DFT results

formula  symmetry  theory  remark  result
HoRh$_{6}$Ge$_{4}$  P-6m2, no. 187  r2SCAN  -  average interband ε₂ between 800 and 2500 nm 36
Y$_{4}$MgGa$_{12}$  Im-3m, no. 229  r2SCAN  -  minimum Ga–Ga interatomic distance 2.70 angstrom; minimum Mg–Ga interatomic distance 2.75 angstrom; minimum Y–Ga interatomic distance 3.08 angstrom
CaY$_{2}$Zr$_{3}$N$_{6}$  C2/m, no. 12  r2SCAN  -  bulk modulus B$_{0}$ 204 GPa
Sr2TmTaO6  P21/c  r2SCAN  4f levels left out  band gap pressure coefficient 14.5 meV/GPa; calculated dE_g/d ln V -2.28 eV; calculated a$_{V}$ (lowest direct gap) -2.83 eV; incompressibility K 157 GPa
AmAu4  I4/mmm  r2SCAN  -  magnetic moment 0.0 μ_B/atom
Pt$_{8}$Cu$_{2}$Ga  C2/m, no. 12  r2SCAN  -  Im ε$_{inter}$ at ħω = 0.5 eV 120; Im ε$_{inter}$ at ħω = 0.75 eV 79; Im ε$_{inter}$ at ħω = 1 eV 62; Im ε$_{inter}$ at ħω = 1.25 eV 52; Im ε$_{inter}$ at ħω = 1.5 eV 47; Im ε$_{inter}$ at ħω = 2 eV 29
Sr$_{2}$NiAuSn$_{4}$  Amm2, no. 38  r2SCAN  -  Sr 4d contribution to N(E$_{F}$) in states per eV per Sr atom 0.30; Ni 3d contribution to N(E$_{F}$) in states per eV per Ni atom 0.47; Au 5d contribution to N(E$_{F}$) in states per eV per Au atom 0.11; Sn 5s contribution to N(E$_{F}$) in states per eV per Sn atom 0.056; Sn 5p contribution to N(E$_{F}$) in states per eV per Sn atom 0.34
C13H10BrN3O3  P-1  r2SCAN+rVV10 shifted to the HSE06 gap  -  refractive index n at 47° from [010] (λ = 589 nm) 1.65; n (λ = 589 nm, E at 19° to c) 2.00; refractive index for 589 nm light polarised at an angle of 21° to the a-axis 2.05